Simulation summary

We ran HSE06+rVV10 on r²SCAN+rVV10 geometries on one calcium atom on an unsupported 1H-WS2 monolayer with two neighbouring columns of sulfur removed (remark: not checked against measurements; assumes that the spin changes freely) and found that its activation energy for penetration of the sheet from the site where it lands is 4.06 eV. We ran r²SCAN + Boltzmann transport with a constant relaxation time on Hf2Rh (space group Fd-3m) (r2SCAN structure) (remark: this method missed its lab check on Hall coefficients for a constant mean free path; the mean Hall coefficient's sign depends on the scattering that is assumed; may not be converged) and found that its 295 K ordinary Hall coeff. (low field, − for electrons, + for holes) is 0.599 ×10⁻¹⁰ m³/C. When the reaction [C6H4N3]* + HfCl4 → Cl* + [C6H4N3]HfCl3 at a full inhibitor layer of benzotriazole (bound by benzotriazole + NH2* → C6H4N3* + NH3; 3.4 per nm²) on a-Si3N4 slab terminated by NH2 (4.3 nm⁻²) and NH (4.3 nm⁻²) (1.16 nm² cell, gas at 10 Pa) is calculated with transition-state theory on optB88-vdW//r²SCAN+rVV10 (remark: not checked against measurements; its edge-sharing tetrahedra may be unusually reactive; one patch of a glass that a learned potential made; the slab has a lower form; with estimated vibrations), the Arrhenius E_a of the reaction from the adsorbed state at 250 °C is 1.82 eV, the base-10 logarithm of the unimolecular rate constant from the adsorbed state in s⁻¹ at 250 °C is -6.8, the lg(k_rev/s⁻¹), T = 250 °C is -1.3 and the log10 of the reaction probability per surface collision at 250 °C is -17.1. When gaseous In(acac) (name: (acetylacetonato)indium) is calculated with binary-encounter-Bethe (BEB) theory on Hartree-Fock orbitals with an ωB97M-V threshold (remark: not checked against measurements), the electron-impact total ionization cross section (TICS) at 70 eV is 17.5 Å², the electron-impact total ionization cross section (TICS) at 100 eV is 17.4 Å², the electron-impact total ionization cross section (TICS) at 200 eV is 14.4 Å², the electron-impact total ionization cross section (TICS) at 500 eV is 8.79 Å² and the electron-impact total ionization cross section (TICS) at 1000 eV is 5.43 Å². When substitutional Hf on the Ga site in InGaZnO4 (space group P2/m) (Ga and Zn ordered in rows, charge +1) is calculated with DFT (r2SCAN) (remark: such values missed their lab check, which had only other elements), the ΔE_B(Ga 2p) w.r.t. perfect bulk (initial-state approx., 1 atom, 3.2 Å from defect center) is 0.55 eV, the initial-state E_B(defective) − E_B(pristine) for Zn 2p, averaged over 2 atoms 3.3 Å from the defect center is 0.53 eV, the initial-state E_B(defective) − E_B(pristine) for Ga 2p, averaged over 2 atoms 3.4 Å from the defect center is 0.35 eV, the initial-state E_B(defective) − E_B(pristine) for Zn 2p, averaged over 4 atoms 3.4 Å from the defect center is 0.39 eV and the ΔE_B(In 3d) w.r.t. perfect bulk (initial-state approx., 1 atom, 3.7 Å from defect center) is 0.32 eV. We ran harmonic transition-state theory on r²SCAN+rVV10//rev-vdW-DF2 on the reaction SiIOH* → OH* + SiI* on Si-terminated tetragonal WSi2(112) (remark: the same calculation in rev-vdW-DF2 missed its lab check on barriers) and found that its log10 of the forward rate constant in s⁻¹ at 200 °C is 7.7, its log10 of the forward rate constant in s⁻¹ at 300 °C is 8.5, its log10 of the forward rate constant in s⁻¹ at 400 °C is 9.1 and its log10 of the backward rate constant in site⁻¹ s⁻¹ at 300 °C and unit coverages is 5.9. We ran r²SCAN+rVV10 on the reaction O-H* + Ru(tmm)(CO)3 → O-Ru(CO)3(tmm·H)* (Ru(tmm)(CO)3 = tricarbonyl(trimethylenemethane)ruthenium) at a full inhibitor layer of acetylacetone (enol) (bound by Hacac + OH* → C5H7O2* + H2O; 3.3 per nm²), less one molecule per cell, on a-HfO2 with a surface OH coverage of 6.7 per nm² (1.19 nm² cell) (remark: not checked against measurements; a higher saddle may lie on the way; an unconfirmed saddle; one patch of a glass that a learned potential made) and found that its ΔE_TS (vs. separated reactants) is 1.26 eV, its barrier height measured from the adsorbed state is 1.78 eV and its ΔE_TS, inhibited minus uninhibited surface, each at its best site is 0.97 eV. When the reaction O-[C3H9Si]* + AlMe2(OiPr) → O-AlMe(OiPr)* + [C3H9Si]Me (AlMe2(OiPr) = isopropoxodimethylaluminium) at a full inhibitor layer of (dimethylamino)trimethylsilane (bound by SiMe3(NMe2) + H* → SiC3H9* + C2H7N; 2.8 per nm²) on a-SiO2 with a surface OH coverage of 4.1 per nm² (1.45 nm² cell, gas at 10 Pa) is calculated with transition-state theory on r²SCAN+rVV10 (remark: not checked against measurements; one patch of a glass that a learned potential made; the slab has a lower form; with estimated vibrations), the log10 of the net turnover frequency in s⁻¹ at 150 °C, neglecting competing reactions is -16.7, the log10 of the net turnover frequency in s⁻¹ at 250 °C, neglecting competing reactions is -14.4 and the log10 of the net turnover frequency in s⁻¹ at 350 °C, neglecting competing reactions is -12.8. We ran rev-vdW-DF2 on P_Se in free-standing monolayer InSe (remark: such values missed their lab check) and found that its (+1/0) donor level above the valence band is 0.26 eV, its (+1/0) donor level below the conduction band is 1.20 eV, its vacuum-referenced (+1/0) charge transition level is -5.90 eV, its (0/-1) acceptor level above the valence band is 0.80 eV, its (0/-1) acceptor level below the conduction band is 0.66 eV and its vacuum-referenced (0/-1) charge transition level is -5.36 eV. We ran ωB97M-V/SMD//B3LYP-D4 on Si-O bond breaking by HF(aq) in a cluster model of HSQ (SiH(OSiH3)2-OSiH3) (3 further explicit waters, etchant at 1 mol/L, associative path) (remark: this method missed its lab check) and found that its Gibbs energy of activation at 25 °C taken as the largest increase from the reactants or any preceding minimum is 59.9 kJ/mol, its log10 of the per-bond transition state theory rate in s⁻¹ at 25 °C in 1 M etchant is 2.3 and its log10 of the dilute-limit bimolecular TST rate constant per bond in M⁻¹ s⁻¹ at 25 °C is 2.3. When an O atom (bonded to 3 Ga; to 4 Ga without the defect; 2.76 Å from the defect) at interstitial H (charge -1; as H on metal; nearest metals Ga at 1.6 Å, Ga at 1.9 Å, Ga at 2.8 Å, Ga at 2.9 Å and Ga at 2.9 Å) in Ga2O3 in the amorphous phase is calculated with DFT (r2SCAN) (remark: not checked against measurements; a learned potential made the glass; usually not the lowest form at this charge; without the cell's charged background, about 0.2 eV higher per unit of positive charge; with the core hole its sign may differ), the initial-state oxygen 1s core-electron binding energy minus its mean value in the film without defects is -0.31 eV and the initial-state chemical shift of the O 1s XPS binding energy from the same atom's defect-free value is -0.21 eV. When the gas-phase dissociative ionization e⁻ + Nb(NtBu)H → NbH⁺ + NtBu + 2 e⁻ is calculated with B2GP-PLYP-D3(BJ)//ωB97X-D3(BJ) (remark: not checked against measurements), the 0 K thermochemical threshold energy is 12.72 eV. We ran rev-vdW-DF2//r²SCAN+rVV10 on AlN(10-10), with one OH on each top Al and one H on each top N, after adsorbing 2.2 HF per nm² (0.93 nm² cell) (remark: a rebuilt layer, which a real surface needn't reach; the starting surface has a lower form) and found that its ΔE_vac vs. the unmodified surface (referenced to the potential deep in the slab) is -0.83 eV. When an O atom (bonded to 2 In and 1 Zn; 3.06 Å from the defect) at interstitial H (charge +1; as a hydroxyl; nearest metals Ga at 2.4 Å, Zn at 2.6 Å, In at 2.7 Å, Ga at 2.8 Å and In at 2.9 Å) in amorphous oxide with a metal composition of In:Ga:Zn = 2:2:1 is calculated with LAK on r²SCAN geometries (remark: such values missed their lab check; a learned potential made the glass), the ¹⁷O NMR quadrupolar coupling parameter C_Q is 3.10 MHz. When H on O's site in wurtzite BeO (space group P63mc) is calculated with r²SCAN with HSE06 band edges (remark: the carriers may be the host's own; such peaks were too low in GaN; this method missed its lab check on levels), the free-to-bound emission peak (radiative hole capture, initial q = -1) is 4.25 eV. When polar o-Hf0.5Zr0.5O2 with 6.25% of the cations replaced by Gd and 1.56% of the O sites left vacant as compensation ((001) film at -2% biaxial strain, one quasi-random Hf15Zr15Gd2O63 cell) is calculated with HSE06 on r²SCAN+rVV10 geometries (remark: not checked against measurements; 4f levels left out), the calculated E_g (counting any defect levels) is 4.9 eV.